At the DFT (r2SCAN) level, Hf2Zr3Zn3 [Immm, #71] (remark: metallic, and in good metals electrons carry most of the heat) shows a ratio of bulk modulus to shear modulus of 3.05, a longitudinal acoustic velocity of 4.23 km s⁻¹, a transverse speed of sound of 2.02 km s⁻¹, an average sound velocity of 2.27 km s⁻¹, a Debye temperature θ_D of 251 K and a lower limit of lattice thermal conductivity of 0.64 W m⁻¹ K⁻¹.
According to DFT (r2SCAN), cubic Mg3P2 has a ratio of bulk modulus to shear modulus of 1.73, a longitudinal acoustic velocity of 7.27 km s⁻¹, a transverse speed of sound of 4.15 km s⁻¹, an average sound velocity of 4.61 km s⁻¹, a Debye temperature θ_D of 493 K and a lower limit of lattice thermal conductivity of 1.1 W m⁻¹ K⁻¹.
At the DFT (r2SCAN) level, Fe2CoSn [F-43m] (remark: metallic, and in good metals electrons carry most of the heat) shows a ratio of bulk modulus to shear modulus of 2.57, a longitudinal acoustic velocity of 5.09 km s⁻¹, a transverse speed of sound of 2.58 km s⁻¹, an average sound velocity of 2.89 km s⁻¹, a Debye temperature θ_D of 363 K and a lower limit of lattice thermal conductivity of 1.0 W m⁻¹ K⁻¹.
At the DFT (r2SCAN) level, CaAg4Si2 [Cmmm, #65] (remark: metallic, and in good metals electrons carry most of the heat) shows a ratio of bulk modulus to shear modulus of 2.51, a longitudinal acoustic velocity of 4.46 km s⁻¹, a transverse speed of sound of 2.27 km s⁻¹, an average sound velocity of 2.55 km s⁻¹, a Debye temperature θ_D of 286 K and a lower limit of lattice thermal conductivity of 0.71 W m⁻¹ K⁻¹.
At the DFT (r2SCAN) level, MgSc2Hf3N6 [C2/m, #12] (remark: metallic, and in good metals electrons carry most of the heat) shows a ratio of bulk modulus to shear modulus of 1.31, a longitudinal acoustic velocity of 7.21 km s⁻¹, a transverse speed of sound of 4.44 km s⁻¹, an average sound velocity of 4.89 km s⁻¹, a Debye temperature θ_D of 648 K and a lower limit of lattice thermal conductivity of 1.8 W m⁻¹ K⁻¹.
At the DFT (r2SCAN) level, Sc6HfZr2 [C2/m, #12] (remark: metallic, and in good metals electrons carry most of the heat) shows a ratio of bulk modulus to shear modulus of 1.85, a longitudinal acoustic velocity of 4.88 km s⁻¹, a transverse speed of sound of 2.74 km s⁻¹, an average sound velocity of 3.04 km s⁻¹, a Debye temperature θ_D of 314 K and a lower limit of lattice thermal conductivity of 0.69 W m⁻¹ K⁻¹.
At the DFT (r2SCAN) level, Y2MnRh4P3 [P-4m2, #115] (remark: metallic, and in good metals electrons carry most of the heat) shows a ratio of bulk modulus to shear modulus of 2.60, a longitudinal acoustic velocity of 5.77 km s⁻¹, a transverse speed of sound of 2.91 km s⁻¹, an average sound velocity of 3.26 km s⁻¹, a Debye temperature θ_D of 385 K and a lower limit of lattice thermal conductivity of 1.0 W m⁻¹ K⁻¹.
According to r2SCAN+rVV10, As2Se2S [P-1] has a ratio of bulk modulus to shear modulus of 2.22, a longitudinal acoustic velocity of 2.75 km s⁻¹, a transverse speed of sound of 1.46 km s⁻¹, an average sound velocity of 1.63 km s⁻¹, a Debye temperature θ_D of 163 K and a lower limit of lattice thermal conductivity of 0.35 W m⁻¹ K⁻¹.
At the r2SCAN+rVV10 level, C26H32N2 [P-1] shows a ratio of bulk modulus to shear modulus of 2.33, a longitudinal acoustic velocity of 4.03 km s⁻¹, a transverse speed of sound of 2.11 km s⁻¹, an average sound velocity of 2.36 km s⁻¹, a Debye temperature θ_D of 348 K and a lower limit of lattice thermal conductivity of 1.1 W m⁻¹ K⁻¹.
According to DFT (r2SCAN), BaMg2Ag2Ga2 [R-3m] (remark: metallic, and in good metals electrons carry most of the heat) has a ratio of bulk modulus to shear modulus of 2.43, a longitudinal acoustic velocity of 3.71 km s⁻¹, a transverse speed of sound of 1.91 km s⁻¹, an average sound velocity of 2.14 km s⁻¹, a Debye temperature θ_D of 223 K and a lower limit of lattice thermal conductivity of 0.51 W m⁻¹ K⁻¹.
According to DFT (r2SCAN), Ti5VRh6 [Immm, #71] (remark: metallic, and in good metals electrons carry most of the heat) has a ratio of bulk modulus to shear modulus of 2.59, a longitudinal acoustic velocity of 6.00 km s⁻¹, a transverse speed of sound of 3.03 km s⁻¹, an average sound velocity of 3.39 km s⁻¹, a Debye temperature θ_D of 414 K and a lower limit of lattice thermal conductivity of 1.1 W m⁻¹ K⁻¹.
At the r2SCAN+U level, ZnMnF4 [P21/c, #14] shows a ratio of bulk modulus to shear modulus of 3.12, a longitudinal acoustic velocity of 5.79 km s⁻¹, a transverse speed of sound of 2.75 km s⁻¹, an average sound velocity of 3.09 km s⁻¹, a Debye temperature θ_D of 398 K and a lower limit of lattice thermal conductivity of 1.2 W m⁻¹ K⁻¹.
According to DFT (r2SCAN), NaPr2RuO6 [P21/c, #14] has a ratio of bulk modulus to shear modulus of 2.06, a longitudinal acoustic velocity of 5.65 km s⁻¹, a transverse speed of sound of 3.06 km s⁻¹, an average sound velocity of 3.42 km s⁻¹, a Debye temperature θ_D of 432 K and a lower limit of lattice thermal conductivity of 1.2 W m⁻¹ K⁻¹.
According to DFT (r2SCAN), V2CoNiIr2Al2 [P-4m2, #115] (remark: metallic, and in good metals electrons carry most of the heat) has a ratio of bulk modulus to shear modulus of 3.14, a longitudinal acoustic velocity of 5.51 km s⁻¹, a transverse speed of sound of 2.61 km s⁻¹, an average sound velocity of 2.93 km s⁻¹, a Debye temperature θ_D of 372 K and a lower limit of lattice thermal conductivity of 1.1 W m⁻¹ K⁻¹.
According to DFT (r2SCAN), La2YSi2 [P4/mbm, #127] (remark: metallic, and in good metals electrons carry most of the heat) has a ratio of bulk modulus to shear modulus of 1.49, a longitudinal acoustic velocity of 4.96 km s⁻¹, a transverse speed of sound of 2.96 km s⁻¹, an average sound velocity of 3.27 km s⁻¹, a Debye temperature θ_D of 325 K and a lower limit of lattice thermal conductivity of 0.67 W m⁻¹ K⁻¹.
According to DFT (r2SCAN), MgCd3O4 [Pmmm, #47] has a ratio of bulk modulus to shear modulus of 2.40, a longitudinal acoustic velocity of 5.71 km s⁻¹, a transverse speed of sound of 2.95 km s⁻¹, an average sound velocity of 3.30 km s⁻¹, a Debye temperature θ_D of 427 K and a lower limit of lattice thermal conductivity of 1.2 W m⁻¹ K⁻¹.